Simulation summary

When an O atom (bonded to 2 In and 2 Zn; 2.65 Å from the defect) at interstitial H (charge -1; as H on metal; nearest metals Zn at 1.7 Å, Zn at 1.8 Å, Zn at 2.4 Å, Zn at 3.0 Å and Zn at 3.3 Å) in amorphous In-Zn oxide (In:Zn = 1:3) is calculated with HSE06 on r2SCAN geometries (remark: such values missed their lab check; a learned potential made the glass; it may ionize in a larger cell; usually not the lowest form at this charge), the C_Q (e²qQ/h) of ¹⁷O is -2.70 MHz.
When an O atom (bonded to 3 Ga; 2.97 Å from the defect) at an O vacancy (charge +2; the missing O was bonded to 3 Ga; nearest metals Ga at 2.3 Å, Ga at 2.3 Å, Ga at 2.9 Å, Zn at 3.0 Å and Ga at 3.0 Å) in a-In–Ga–Zn–O with cation ratio In:Ga:Zn = 1:4:1 is calculated with r2SCAN meta-GGA (remark: such values missed their lab check; a learned potential made the glass; includes a lasting rearrangement of the glass), the C_Q (e²qQ/h) of ¹⁷O is 5.97 MHz and the asymmetry η_Q of the quadrupole coupling tensor is 0.44.
We ran LAK on r2SCAN geometries on an O atom (bonded to 3 In and 1 Ga; 3.07 Å from the defect) at an O vacancy (charge 0; the missing O was bonded to 1 In, 1 Ga and 1 Zn; nearest metals In at 1.8 Å, Ga at 2.5 Å, Zn at 2.6 Å, Zn at 2.7 Å and In at 3.3 Å) in a-In–Ga–Zn–O with cation ratio In:Ga:Zn = 3:2:1 (remark: such values missed their lab check; a learned potential made the glass; it may ionize in a larger cell) and found that its C_Q (e²qQ/h) of ¹⁷O is 2.32 MHz.
We ran LAK on r2SCAN geometries on an O atom (bonded to 1 In, 1 Ga and 2 Zn at 1.86 to 2.32 Å) in a-In–Ga–Zn–O with cation ratio In:Ga:Zn = 1:1:2 (defect-free, quenched sample 8) (remark: such values missed their lab check; a learned potential made the glass) and found that its C_Q (e²qQ/h) of ¹⁷O is 3.71 MHz.
When an O atom (bonded to 2 In and 1 Zn; 2.22 Å from the defect) at an O vacancy (charge +2; the missing O was bonded to 2 In and 2 Zn; nearest metals Zn at 2.1 Å, In at 2.2 Å, In at 2.4 Å, Zn at 3.1 Å and In at 3.8 Å) in a-In–Ga–Zn–O with cation ratio In:Ga:Zn = 3:1:1 is calculated with r2SCAN meta-GGA (remark: such values missed their lab check; a learned potential made the glass), the C_Q (e²qQ/h) of ¹⁷O is 5.78 MHz and the asymmetry η_Q of the quadrupole coupling tensor is 0.45.
We ran r2SCAN meta-GGA on an O atom (bonded to 4 In; 2.75 Å from the defect) at interstitial H (charge +1; as a hydroxyl; nearest metals Zn at 2.6 Å, In at 2.7 Å, In at 3.0 Å, In at 3.0 Å and In at 3.0 Å) in a-In–Ga–Zn–O with cation ratio In:Ga:Zn = 2:1:1 (remark: such values missed their lab check; a learned potential made the glass; includes a lasting rearrangement of the glass) and found that its C_Q (e²qQ/h) of ¹⁷O is -2.76 MHz and its asymmetry η_Q of the quadrupole coupling tensor is 0.89.
We ran HSE06 on r2SCAN geometries on an O atom (bonded to 1 Ga and 3 Zn; 3.80 Å from the defect) at interstitial H (charge -1; as a hydroxyl; nearest metals Zn at 2.5 Å, Zn at 2.5 Å, Zn at 2.8 Å, Zn at 2.9 Å and Ga at 3.0 Å) in amorphous Ga-Zn oxide (Ga:Zn = 1:5) (remark: such values missed their lab check; a learned potential made the glass; metals trap two of the electrons, and in HSE06 such forms are almost never as stable as charge +1; includes a lasting rearrangement of the glass) and found that its C_Q (e²qQ/h) of ¹⁷O is -3.00 MHz.
We ran LAK on r2SCAN geometries on an O atom (bonded to 1 Ga and 3 Zn; 3.18 Å from the defect) at an O vacancy holding one H (charge +1; as H on metal; the missing O was bonded to 1 Ga and 3 Zn; nearest metals Ga at 1.8 Å, Zn at 2.0 Å, Zn at 2.3 Å, Zn at 3.1 Å and Ga at 3.4 Å) in a-Ga-Zn-O (cation ratio Ga:Zn = 1:2) (remark: such values missed their lab check; a learned potential made the glass; includes a lasting rearrangement of the glass) and found that its C_Q (e²qQ/h) of ¹⁷O is -2.01 MHz.
We ran r2SCAN with semicore states on an O atom (bonded to 1 In and 2 Ga at 1.82 to 2.13 Å) (the highest in coupling of 3 such) in a-In-Ga-O (cation ratio In:Ga = 1:5) (defect-free, quenched sample 8) (remark: such values missed their lab check; a learned potential made the glass) and found that its C_Q (e²qQ/h) of ¹⁷O is 6.45 MHz.
We ran LAK on r2SCAN geometries on an O atom (bonded to 3 Ga; 3.50 Å from the defect) at interstitial H (charge -1; as a hydroxyl; nearest metals Ga at 2.4 Å, Ga at 2.5 Å, Ga at 2.6 Å, Ga at 2.8 Å and Zn at 3.0 Å) in a-Ga-Zn-O (cation ratio Ga:Zn = 2:1) (remark: such values missed their lab check; a learned potential made the glass; metals trap two of the electrons; includes a lasting rearrangement of the glass) and found that its C_Q (e²qQ/h) of ¹⁷O is 4.83 MHz.
We ran r2SCAN meta-GGA on an O atom (bonded to 2 In, 1 Ga and 1 Zn; to 2 In and 1 Ga without the defect; 3.29 Å from the defect) at interstitial H (charge -1; as a hydroxyl; nearest metals Ga at 2.3 Å, Ga at 2.4 Å, In at 2.5 Å, Ga at 2.6 Å and In at 2.9 Å) in a-In–Ga–Zn–O with cation ratio In:Ga:Zn = 1:2:1 (remark: such values missed their lab check; a learned potential made the glass; metals trap two of the electrons, and in HSE06 such forms are almost never as stable as charge +1; includes a lasting rearrangement of the glass) and found that its C_Q (e²qQ/h) of ¹⁷O is -3.34 MHz and its asymmetry η_Q of the quadrupole coupling tensor is 0.78.
We ran LAK on r2SCAN geometries on an O atom (bonded to 1 In and 3 Zn at 1.96 to 2.08 Å) in a-In-Zn-O (cation ratio In:Zn = 2:1) (defect-free, quenched sample 8) (remark: such values missed their lab check; a learned potential made the glass) and found that its C_Q (e²qQ/h) of ¹⁷O is -1.58 MHz.
We ran r2SCAN meta-GGA on an O atom (bonded to 3 In; 2.68 Å from the defect) at an O vacancy holding one H (charge +1; as H on metal; the missing O was bonded to 4 In; nearest metals In at 2.3 Å, In at 2.4 Å, In at 2.5 Å, In at 2.6 Å and In at 3.5 Å) in glassy In₂O₃ (remark: such values missed their lab check; a learned potential made the glass) and found that its C_Q (e²qQ/h) of ¹⁷O is 4.27 MHz and its asymmetry η_Q of the quadrupole coupling tensor is 0.77.
We ran HSE06 on r2SCAN geometries on an O atom (bonded to 3 Ga; 3.86 Å from the defect) at an O vacancy (charge +2; the missing O was bonded to 1 In and 2 Ga; nearest metals In at 2.1 Å, Ga at 2.2 Å, Ga at 2.4 Å, Ga at 3.0 Å and Ga at 3.7 Å) in amorphous In-Ga oxide (In:Ga = 1:2) (remark: such values missed their lab check; a learned potential made the glass; includes a lasting rearrangement of the glass) and found that its C_Q (e²qQ/h) of ¹⁷O is 5.85 MHz.
When an O atom (bonded to 1 Ga and 3 Zn; 2.92 Å from the defect) at an O vacancy holding one H (charge -1; as H on metal; the missing O was bonded to 1 Ga and 3 Zn; nearest metals Ga at 1.8 Å, Zn at 2.6 Å, Zn at 2.6 Å, Zn at 2.7 Å and Ga at 2.8 Å) in a-Ga-Zn-O (cation ratio Ga:Zn = 1:1) is calculated with r2SCAN meta-GGA (remark: such values missed their lab check; a learned potential made the glass; metals trap two of the electrons; includes a lasting rearrangement of the glass), the C_Q (e²qQ/h) of ¹⁷O is 3.67 MHz and the asymmetry η_Q of the quadrupole coupling tensor is 0.74.
When an O atom (bonded to 4 In; 2.40 Å from the defect) at an O vacancy holding two H (charge 0; as two H on metals; the missing O was bonded to 3 In and 1 Ga; nearest metals In at 2.1 Å, Ga at 2.2 Å, In at 2.3 Å, In at 2.4 Å and In at 3.3 Å) in a-In-Ga-O (cation ratio In:Ga = 3:1) is calculated with HSE06 on r2SCAN geometries (remark: such values missed their lab check; a learned potential made the glass), the C_Q (e²qQ/h) of ¹⁷O is 3.91 MHz.
We ran LAK on r2SCAN geometries on an O atom (bonded to 1 In and 2 Ga; 3.66 Å from the defect) at an O vacancy (charge 0; the missing O was bonded to 1 In and 2 Ga; nearest metals In at 1.5 Å, Ga at 1.8 Å, Ga at 2.5 Å, Ga at 3.0 Å and Ga at 3.6 Å) in amorphous In-Ga oxide (In:Ga = 1:1) (remark: such values missed their lab check; a learned potential made the glass) and found that its C_Q (e²qQ/h) of ¹⁷O is 4.87 MHz.
We ran HSE06 on r2SCAN geometries on an O atom (bonded to 2 In and 2 Ga; to 1 In and 2 Ga without the defect; 3.77 Å from the defect) at an O vacancy holding two H (charge 0; as two H on metals; the missing O was bonded to 2 In and 2 Zn; nearest metals In at 2.1 Å, Zn at 2.3 Å, In at 2.4 Å, Zn at 2.6 Å and Zn at 3.7 Å) in a-In–Ga–Zn–O with cation ratio In:Ga:Zn = 5:1:3 (remark: such values missed their lab check; a learned potential made the glass) and found that its C_Q (e²qQ/h) of ¹⁷O is 4.38 MHz.
We ran HSE06 on r2SCAN geometries on an O atom (bonded to 3 In and 1 Zn; 3.30 Å from the defect) at an O vacancy holding one H (charge -1; as H on metal; the missing O was bonded to 2 In and 1 Zn; nearest metals In at 1.8 Å, In at 1.9 Å, Zn at 2.2 Å, Ga at 2.8 Å and Ga at 3.0 Å) in amorphous InGaZnO4 (remark: such values missed their lab check; a learned potential made the glass; the structure isn't a minimum in HSE06; it may ionize in a larger cell; metals trap two of the electrons, and in HSE06 such forms are almost never as stable as charge +1) and found that its C_Q (e²qQ/h) of ¹⁷O is 2.13 MHz.
When an O atom (bonded to 2 Ga and 1 Zn; 3.28 Å from the defect) at an O vacancy (charge +2; the missing O was bonded to 3 In and 1 Ga; nearest metals In at 2.4 Å, In at 2.4 Å, In at 2.5 Å, Ga at 2.6 Å and Ga at 2.6 Å) in a-In–Ga–Zn–O with cation ratio In:Ga:Zn = 2:3:1 is calculated with r2SCAN meta-GGA (remark: such values missed their lab check; a learned potential made the glass; includes a lasting rearrangement of the glass), the C_Q (e²qQ/h) of ¹⁷O is 5.40 MHz and the asymmetry η_Q of the quadrupole coupling tensor is 0.82.
When an O atom (bonded to 1 In, 1 Ga and 1 Zn; 2.77 Å from the defect) at interstitial H (charge -1; as a hydroxyl; nearest metals In at 2.7 Å, Zn at 2.7 Å, Zn at 2.7 Å, Ga at 2.9 Å and Zn at 3.0 Å) in a-In–Ga–Zn–O with cation ratio In:Ga:Zn = 2:1:2 is calculated with HSE06 on r2SCAN geometries (remark: such values missed their lab check; a learned potential made the glass; metals trap two of the electrons, and in HSE06 such forms are almost never as stable as charge +1; includes a lasting rearrangement of the glass), the C_Q (e²qQ/h) of ¹⁷O is 5.07 MHz.
When an O atom (bonded to 3 In; 3.98 Å from the defect) at interstitial H (charge +1; as a hydroxyl; nearest metals Zn at 2.4 Å, Zn at 2.5 Å, Zn at 2.5 Å, Zn at 2.7 Å and In at 3.2 Å) in a-In–Ga–Zn–O with cation ratio In:Ga:Zn = 1:1:4 is calculated with LAK on r2SCAN geometries (remark: such values missed their lab check; a learned potential made the glass), the C_Q (e²qQ/h) of ¹⁷O is 3.63 MHz.
We ran HSE06 on r2SCAN geometries on an O atom (bonded to 3 Ga; 3.64 Å from the defect) at interstitial H (charge +1; as a hydroxyl; nearest metals Ga at 2.4 Å, Ga at 2.5 Å, Ga at 2.5 Å, Ga at 2.6 Å and Ga at 3.0 Å) in glassy Ga₂O₃ (remark: such values missed their lab check; a learned potential made the glass) and found that its C_Q (e²qQ/h) of ¹⁷O is 5.52 MHz.
When an O atom (of a hydroxyl; neighbours In at 2.22 Å (which has 6 O), In at 2.23 Å (6 O); H at 0.968 Å; 0.97 Å from the defect) at interstitial H (charge -1; as a hydroxyl; nearest metals In at 2.5 Å, In at 2.6 Å, In at 2.8 Å, In at 2.9 Å and In at 3.3 Å) in amorphous In-Zn oxide (In:Zn = 1:2) is calculated with r2SCAN meta-GGA (remark: such values missed their lab check; a learned potential made the glass; metals trap two of the electrons, and in HSE06 such forms are almost never as stable as charge +1; includes a lasting rearrangement of the glass), the C_Q (e²qQ/h) of ¹⁷O is -7.12 MHz and the asymmetry η_Q of the quadrupole coupling tensor is 0.23.
When an O atom (bonded to 1 In and 2 Ga; 3.76 Å from the defect) at an O vacancy (charge 0; the missing O was bonded to 2 Ga and 1 Zn; nearest metals Ga at 1.5 Å, Ga at 1.6 Å, Zn at 1.9 Å, Ga at 3.5 Å and Zn at 3.5 Å) in amorphous In-Ga-Zn oxide (In:Ga:Zn = 1:3:2) is calculated with HSE06 on r2SCAN geometries (remark: such values missed their lab check; a learned potential made the glass), the C_Q (e²qQ/h) of ¹⁷O is 5.21 MHz.
When an O atom (bonded to 2 In and 2 Zn; 2.63 Å from the defect) at an O vacancy holding two H (charge 0; as two H on metals; the missing O was bonded to 3 In and 1 Zn; nearest metals In at 2.0 Å, In at 2.1 Å, Zn at 2.5 Å, In at 2.6 Å and Zn at 3.2 Å) in amorphous In-Ga-Zn oxide (In:Ga:Zn = 2:1:3) is calculated with LAK on r2SCAN geometries (remark: such values missed their lab check; a learned potential made the glass), the C_Q (e²qQ/h) of ¹⁷O is -2.68 MHz.
We ran LAK on r2SCAN geometries on an O atom (bonded to 1 In, 1 Ga and 1 Zn at 1.82 to 2.10 Å) in amorphous In-Ga-Zn oxide (In:Ga:Zn = 5:1:6) (defect-free, quenched sample 6) (remark: such values missed their lab check; a learned potential made the glass) and found that its C_Q (e²qQ/h) of ¹⁷O is 5.04 MHz.
When an O atom (bonded to 3 Ga; 3.33 Å from the defect) at interstitial H (charge +1; as a hydroxyl; nearest metals Ga at 2.3 Å, Zn at 2.4 Å, Zn at 2.8 Å, Ga at 3.0 Å and Ga at 3.3 Å) in amorphous Ga-Zn oxide (Ga:Zn = 5:1) is calculated with HSE06 on r2SCAN geometries (remark: such values missed their lab check; a learned potential made the glass), the C_Q (e²qQ/h) of ¹⁷O is 5.65 MHz.
When an O atom (bonded to 1 In and 3 Zn; to 1 In and 4 Zn without the defect; 2.14 Å from the defect) at an O vacancy (charge +2; the missing O was bonded to 4 Zn; nearest metals Zn at 1.9 Å, Zn at 2.0 Å, Zn at 2.1 Å, Zn at 2.9 Å and Zn at 3.3 Å) in a-In-Zn-O (cation ratio In:Zn = 1:5) is calculated with LAK on r2SCAN geometries (remark: such values missed their lab check; a learned potential made the glass; the sign means little, as η is near 1), the C_Q (e²qQ/h) of ¹⁷O is 2.97 MHz.
We ran r2SCAN with semicore states on an O atom (bonded to 4 In at 2.14 to 2.29 Å) in a-In-Zn-O (cation ratio In:Zn = 5:1) (defect-free, quenched sample 7) (remark: such values missed their lab check; a learned potential made the glass) and found that its C_Q (e²qQ/h) of ¹⁷O is -1.07 MHz.